Q: What does LDA give for an antiparallel bilayer of GaSe-type AlTe on InSe sliding from AbbA BaaB to AbbA CbbC stacking (sites lettered from the bottom, anions in capitals, strained to a common lattice) (remark: not checked against measurements; the LDA lacks long-range dispersion)?
A: The interlayer binding energy (in AbbA CbbC stacking) is 10.05 meV/Å².

Q: What does rev-vdW-DF2 give for an antiparallel-stacked PtS2 bilayer (interlayer sliding, AbC AcB → AbC BaC) (at -4% biaxial strain, sites lettered from the bottom, anions in capitals) (remark: not checked against measurements; sensitive to the choice of valence shells)?
A: The interlayer binding energy is 19.79 meV/Å^2, the energy barrier to lateral sliding of the layers is 18.87 meV per unit cell, the sliding barrier per area ΔE/A is 1.880 meV/Å^2 and the theoretical shear strength for interlayer slip is 488 MPa.